Relaxed structures from a DFT study of the gas-phase ligand exchange CoCl2 + Zn(C2H5)2 → Co(C2H5)Cl + Zn(C2H5)Cl

They can include metastable forms and fragments. Learned potentials proposed many of the starting structures.

The products' complex (4 C, 2 Cl, 1 Co, 10 H and 1 Zn atoms, quartet), relaxed in ωB97X-D3(BJ):
18
pbc="F F F"
Co -1.161 -0.245 1.556
Cl -0.665 1.449 0.055
Cl 1.013 -1.062 1.67
Zn 1.484 0.54 0.067
C 3.053 1.061 -0.984
H 3.858 1.34 -0.281
H 3.422 0.166 -1.515
C 2.783 2.203 -1.973
H 2.001 1.936 -2.703
H 3.686 2.474 -2.548
H 2.439 3.116 -1.46
C -2.839 -1.223 1.807
H -3.657 -0.486 1.911
H -2.778 -1.77 2.766
C -3.106 -2.182 0.642
H -2.302 -2.93 0.537
H -4.049 -2.743 0.769
H -3.181 -1.645 -0.319

An intermediate (4 C, 2 Cl, 1 Co, 10 H and 1 Zn atoms, quartet), relaxed in ωB97X-D3(BJ):
18
pbc="F F F"
Co 0.55 1.802 1.754
Cl -1.672 1.445 1.689
Cl 2.1 2.367 3.135
Zn -0.503 0.183 -0.007
C 1.281 1.332 -0.179
H 0.892 1.515 -1.201
H 1.602 2.369 0.097
C 2.512 0.416 -0.224
H 2.961 0.306 0.775
H 2.25 -0.593 -0.58
H 3.292 0.81 -0.896
C -1.323 -1.368 -0.874
H -0.634 -2.227 -0.785
H -1.397 -1.164 -1.957
C -2.702 -1.728 -0.303
H -3.416 -0.894 -0.405
H -2.649 -1.968 0.772
H -3.146 -2.601 -0.811

The reactants' complex (4 C, 2 Cl, 1 Co, 10 H and 1 Zn atoms, quartet), relaxed in ωB97X-D3(BJ):
18
pbc="F F F"
Co 1.88 0.686 2.295
Cl 3.256 0.336 3.882
Cl 0.493 1.728 0.993
Zn -0.681 -0.354 -0.385
C 0.517 -1.83 0.171
H -0.116 -2.652 0.551
H 0.989 -2.232 -0.743
C 1.613 -1.546 1.194
H 1.168 -1.27 2.183
H 2.269 -2.399 1.439
H 2.317 -0.767 0.814
C -2.108 0.707 -1.206
H -2.757 0.043 -1.804
H -2.75 1.091 -0.392
C -1.622 1.879 -2.073
H -2.458 2.468 -2.489
H -0.991 2.578 -1.499
H -1.017 1.533 -2.929
